DFT results

| crystal | space group | method | remark | result |
|---|---|---|---|---|
| Ca4HgPb2 | R-3m, #166 | N12 | - | elastic constant C44 16.81 GPa; Poisson's ratio (Hill average) 0.239; longitudinal speed of sound in a polycrystal 3.127 km/s; transverse speed of sound in a polycrystal 1.832 km/s; elastic Debye temperature 191.1 K |
| BMg2N3Zn | P63/mmc, #194 | PET-OMAD-S (machine-learned potential) | - | elastic constant C44 22.60 GPa; Poisson's ratio (Hill average) 0.346; longitudinal speed of sound in a polycrystal 7.138 km/s; transverse speed of sound in a polycrystal 3.467 km/s; elastic Debye temperature 505.8 K |
| SrAuZn2Ga | I4mm | PET-OMat-S (machine-learned potential) | - | elastic constant C44 21.83 GPa; Poisson's ratio (Hill average) 0.347; longitudinal speed of sound in a polycrystal 3.297 km/s; transverse speed of sound in a polycrystal 1.594 km/s; elastic Debye temperature 191.9 K |
| Bi2CaZn2 | P-3m1, #164 | BEEF-vdW | doubtful: the cell is unstable against strain in DFT | elastic constant C44 2.79 GPa; Poisson's ratio (Hill average) 0.376 |